Computed values

At the RPBE level, H at the Σ9 (114)[1-10] symmetric tilt grain boundary in fcc Cu (one solute atom per 1.08 nm²) (remark: the same calculation in r2SCAN missed its lab check) shows a segregation energy from interstitial solution in bulk copper to the energetically most favourable site (negative if bound) of -0.08 eV.